Calculated properties

When P at the Sb position (PSb) in Bi2Sb2STe5 (P-1, triclinic) (1 of 6 replaced) is calculated with rVV10, the cell parameter a is 4.357 Å, the b-axis length is 7.506 Å, the unit cell dimension c is 10.53 Å, the mean dopant–neighbour distance over the 6 closest atoms is 3.055 Å and the relative change in volume per atom is -0.698 %.
When S at the Br position (SBr) in Tl5F3Br2 (C2/m, monoclinic) (with 16.7% sulfur) is calculated with DFT (PBEsol), the cell parameter a is 14.36 Å, the b-axis length is 4.261 Å, the unit cell dimension c is 9.845 Å, the mean dopant–neighbour distance over the 7 closest atoms is 3.131 Å and the relative change in volume per atom is -5.713 %.
When YSc5N6 (P4/mmm, tetragonal) is calculated with r2SCAN meta-GGA, the cell parameter a is 3.243 Å and the unit cell dimension c is 13.68 Å.
We ran HSE06 hybrid DFT on Cd substituting for Ag in AgCNS (Pnnm) (1 in 8) and found that its cell parameter a is 7.284 Å, its b-axis length is 11.51 Å, its unit cell dimension c is 4.327 Å, its d_avg (doped site to nearest atom) is 2.396 Å and its relative change in volume per atom is 2.956 %.
When Co at the Ni position (CoNi) (8-fold site) in YbNi5 (P6/mmm, hexagonal) (1 of 30 replaced) is calculated with DFT (PBEsol), the cell parameter a is 4.807 Å, the unit cell dimension c is 3.883 Å, the mean dopant–neighbour distance over the 8 closest atoms is 2.382 Å and the relative change in volume per atom is 0.048 %.
When Ta at the Ti position (TaTi) in Mg2ZrTiO6 (P4mm, tetragonal) (1 of 4 replaced) is calculated with r2SCAN meta-GGA, the cell parameter a is 3.837 Å, the unit cell dimension c is 10.42 Å, the d_avg (doped site to nearest atom) is 1.781 Å and the relative change in volume per atom is 1.400 %.
When Sb at the Sn position (SbSn) (site 3 of 3) in Cu4Sn3Bi (Pmm2, orthorhombic) (with 8.33% antimony) is calculated with r2SCAN meta-GGA, the cell parameter a is 4.197 Å, the b-axis length is 5.065 Å, the unit cell dimension c is 7.296 Å, the mean dopant–neighbour distance over the 6 closest atoms is 2.685 Å and the relative change in volume per atom is 0.210 %.
When Si at the P position (SiP) in AgIn3P2Te2 (P-4m2, tetragonal) (1 of 8 replaced) is calculated with r2SCAN meta-GGA, the cell parameter a is 4.316 Å, the unit cell dimension c is 12.76 Å, the mean dopant–neighbour distance over the 4 closest atoms is 2.567 Å and the relative change in volume per atom is 0.210 %.
We ran DFT (PBEsol) on Rb2TeCl2Br4 (I4/m, tetragonal) and found that its cell parameter a is 7.509 Å and its unit cell dimension c is 10.47 Å.
We ran r2SCAN meta-GGA on Mo2CoNi (I4/mmm, tetragonal) and found that its cell parameter a is 3.744 Å and its unit cell dimension c is 7.400 Å.
When Si at the Sb position (SiSb) in Y3SbO7 (Cmcm, orthorhombic) (1 of 4 replaced) is calculated with HSE06 hybrid DFT, the cell parameter a is 7.413 Å, the b-axis length is 10.36 Å, the unit cell dimension c is 7.371 Å, the mean dopant–neighbour distance over the 6 closest atoms is 1.797 Å and the relative change in volume per atom is -2.020 %.
When UCoP2 (P4/nmm, tetragonal) is calculated with DFT (PBEsol), the cell parameter a is 3.647 Å, the unit cell dimension c is 9.081 Å, the density ρ is 9.871 g/cc, the mean distance to the closest neighbouring atom is 2.467 Å and the minimum interatomic distance is 2.247 Å.
We ran r2SCAN meta-GGA on Ti at the Zr position (TiZr) in Mg3ZrCu4 (R-3m, rhombohedral) (1 of 4 replaced) and found that its cell parameter a is 4.435 Å, its unit cell dimension c is 21.88 Å, its mean dopant–neighbour distance over the 8 closest atoms is 2.618 Å and its relative change in volume per atom is -1.408 %.
When Lu at the Y position (LuY) (next to 2 As and 4 Se) in Y4AsSe3 (Pm-3m, cubic) (1 of 16 replaced) is calculated with DFT (PBEsol), the cell parameter a is 5.694 Å, the mean dopant–neighbour distance over the 6 closest atoms is 2.813 Å and the relative change in volume per atom is -0.420 %.
When Te at the As position (TeAs) (site 2 of 6) in In6GaAs6Sb (Cm, monoclinic) (1 of 18 replaced) is calculated with r2SCAN meta-GGA, the cell parameter a is 18.96 Å, the b-axis length is 4.359 Å, the unit cell dimension c is 10.62 Å, the mean dopant–neighbour distance over the 4 closest atoms is 2.907 Å and the relative change in volume per atom is 1.756 %.
When Sn at the In position (SnIn) in TaNbIn (I4mm, tetragonal) (1 of 9 replaced) is calculated with r2SCAN meta-GGA, the cell parameter a is 3.501 Å, the unit cell dimension c is 9.403 Å, the mean dopant–neighbour distance over the 10 closest atoms is 2.986 Å and the relative change in volume per atom is -0.135 %.
When VAl12 (Im-3, cubic) is calculated with r2SCAN meta-GGA, the cell parameter a is 7.523 Å, the density ρ is 2.923 g/cc, the mean distance to the closest neighbouring atom is 2.681 Å and the minimum interatomic distance is 2.681 Å.
We ran DFT (PBEsol) on Mn at the Ir position (MnIr) in SrIrZn2 (R3m, rhombohedral) (1 of 8 replaced) and found that its cell parameter a is 4.334 Å, its unit cell dimension c is 15.95 Å, its mean dopant–neighbour distance over the 6 closest atoms is 2.565 Å and its relative change in volume per atom is 0.318 %.
We ran r2SCAN meta-GGA on Pt at the Pd position (PtPd) (13-fold site) in BaCa4Pd5 (P4/mmm, tetragonal) (1 of 20 replaced) and found that its cell parameter a is 3.582 Å, its unit cell dimension c is 17.79 Å, its mean dopant–neighbour distance over the 13 closest atoms is 3.292 Å and its relative change in volume per atom is -0.129 %.
We ran HSE06 hybrid DFT on vanadium at the Si position in thortveitite-type Y2Si2O7 (1 of 6 replaced) and found that its cell parameter a is 6.858 Å, its b-axis length is 9.025 Å, its unit cell dimension c is 4.808 Å, its mean dopant–neighbour distance over the 4 closest atoms is 1.771 Å and its relative change in volume per atom is 1.757 %.
When Cs2HgF6 (Fm-3m) is calculated with DFT (PBEsol), the cell parameter a is 9.075 Å.
When P substituting for Se in Y6Te3Se2 (C2/m) (1 in 6) is calculated with r2SCAN meta-GGA, the cell parameter a is 7.180 Å, the b-axis length is 4.146 Å, the unit cell dimension c is 20.94 Å, the mean dopant–neighbour distance over the 6 closest atoms is 2.781 Å and the relative change in volume per atom is -0.193 %.
When BaSr8As6 (R-3, rhombohedral) is calculated with DFT (PBEsol), the cell parameter a is 9.081 Å and the unit cell dimension c is 20.22 Å.
We ran r2SCAN meta-GGA on Mo at the W position (MoW) in Ti2WC2 (R3m, rhombohedral) (with 14.3% molybdenum) and found that its cell parameter a is 3.034 Å, its unit cell dimension c is 21.82 Å, its mean dopant–neighbour distance over the 3 closest atoms is 2.115 Å and its relative change in volume per atom is 0.058 %.